Computed values

PBE0-D3(BJ) on r2SCAN+rVV10 geometries predicts that the reaction Sn-O + HBr → Sn-Br + H-O of one molecule with one Sn-O bond in a-SnO2 (minimum over the sampled bonds of this type) (remark: the same calculation in r2SCAN+rVV10 missed its lab check on reaction energies; a learned potential made the glass; the search is unsure in glasses with a metal; includes a lasting rearrangement of the glass) has a reaction energy (from the free gas and the empty glass, negative if favourable) of -0.21 eV.
r2SCAN predicts that the Mg_Si-Sn_Si associate in α-quartz SiO2 (P3221, No. 154) (energetically preferred configuration in each charge state) (remark: the supercell may bias an open shell's anisotropy; not checked against measurements) has a lowest principal value of the elastic dipole (positive if it expands the crystal) (charge -1, Fermi level at the valence band top) of -3.6 eV, a middle principal value of the elastic dipole (positive if it expands the crystal) (charge -1, Fermi level at the valence band top) of 3.4 eV and a highest principal value of the elastic dipole (positive if it expands the crystal) (charge -1, Fermi level at the valence band top) of 12.6 eV.
PBE0-D3(BJ)//ωB97X-D3(BJ) predicts that the product complex of the gas-phase ligand exchange Al(CH3)2Cl + Al(N(CH3)2)3 → Al(N(CH3)2)(CH3)2 + Al(N(CH3)2)2Cl (calculated as a singlet) (remark: not checked against measurements) has an enthalpy at 298 K relative to the separated reactants of -247.2 kJ/mol.
ωB97M-V//ωB97X-D3(BJ) gives the gas-phase dissociation Ru(CO)4(py) → Ru(CO)4 + pyridine (py: pyridine) (remark: not checked against measurements) a bond dissociation energy at 0 K of 1.03 eV.
r2SCAN predicts that interstitial H near the interfaces of Hf0.5Zr0.5O2 on an interfacial SiO2 layer on Si(001) (0.7 Å into the amorphous SiO2 from interface 2, the first interface of SiO2 with Hf0.5Zr0.5O2, bonded to 1 O at charge +1, bonded to 1 Si at charge -1, Fermi level at the VBM of Si, against H2 molecules) (remark: one site in one model; includes a wider rearrangement of the stack; its depth differs with its charge; not checked against measurements) has a formation energy (charge -1) of 0.02 eV.
r2SCAN-D4//ωB97X-D3(BJ) gives the gas-phase ligand-exchange reaction MoI4 + BCl3 → MoClI3 + BCl2I (remark: not checked against measurements) a transition-state enthalpy at 298 K (relative to the separated reactants, triplet path, step 2 of 2) of 47.1 kJ/mol.
r2SCAN+rVV10//rev-vdW-DF2 gives the reaction Ni(iPr-dad)2* → Ni(CH3CH(CH3)NCHCHNC(CH3)CH3)(iPr-dad)* + H* on Ni/Si-terminated NiSi(111) precovered with 2.6 Si per nm² (1.54 nm² cell, iPr-dad: 1,4-diisopropyl-1,4-diazabutadiene) (remark: the same calculation in rev-vdW-DF2 missed its lab check on clean surfaces' barriers; DFT didn't follow the whole path; it binds differently on the clean surface) an energy of the transition state less that on the clean surface, both relative to the gas of 0.61 eV.
ωB97X-D3(BJ) gives the reactant complex of the gas-phase ligand exchange SnH3Cl + AlH3 → SnH4 + AlH2Cl (singlet) a Al-Cl distance (bond that the reaction forms) of 2.43 Å and a Al-Cl Mayer bond order (bond that the reaction forms) of 0.43.
DD-PBE0 on HSE06 geometries gives Y_Ge in hexagonal GeO2 (charge state 0, total spin 1/2, approximate point group C1) (remark: a lower, rearranged state exists) a net spin on all the Ge atoms of -0.01 electrons, a net spin on all the O atoms of 1.02 electrons and a net spin on all the Y atoms of -0.01 electrons.
PBEsol predicts that the band of the N-C stretch of CH3 bonded to N (mixed with the C-C stretch of CH3 bonded to C; rock of CH3 bonded to C; one mode per cell) at the reacting site after the step Ge-H* + Hf(NEtMe)4 → Ge-NEtMe* + HfH(NEtMe)3 on 2×1-reconstructed (100) face of germanium with one hydrogen atom chemisorbed on every dimer atom (computational cell 1.3 nm² in area) (remark: the product may have lower forms) has a mean length of the stretching bonds of 1.450 Å.
PBEsol + harmonic transition-state theory on rescaled r2SCAN geometries and vibrations gives N hopping between interstitial positions in hexagonal Ti (P63/mmc, No. 194) (highest-D direction, (001) in-plane) (remark: the same calculation in r2SCAN missed its lab check on diffusivities) a log10 of the diffusivity in m²/s (100 °C) of -37.4, a log10 of the diffusivity in m²/s (400 °C) of -23.2, a log10 of the diffusivity in m²/s (800 °C) of -16.6, an activation energy of diffusion (Arrhenius slope at 400 °C) of 2.36 eV and a log10 of the diffusion prefactor D0 in m²/s (400 °C) of -5.6.
transition-state theory with Eckart tunneling on ωB97M-V//ωB97X-D3(BJ) predicts that the formation of RuH(dmbd)(PH2)(CO)2 by gas-phase oxidative addition of PH3 to Ru(dmbd)(CO)2 (dmbd: 2,3-dimethylbutadiene) (remark: this method missed its lab check on rates; a lower saddle may exist; overstated, as the saddle lies below the reactants; may be far slower at low pressure; the pair may be trapped as a complex) has a log10 of the reaction probability per collision (100 °C, high-pressure limit) of -0.1, a log10 of the reaction probability per collision (200 °C, high-pressure limit) of -0.5, a log10 of the reaction probability per collision (300 °C, high-pressure limit) of -1.2 and a log10 of the reaction probability per collision (400 °C, high-pressure limit) of -1.7.